Calculated properties

Compound	Symmetry	System	Method	Remark	Surface energy per unit area [J/m2]
Y6SbTe3S2	C2/m	(010)-oriented surface, 12.3 Å slab	HISS	doubtful: it includes the strain energy of another functional's geometry	0.94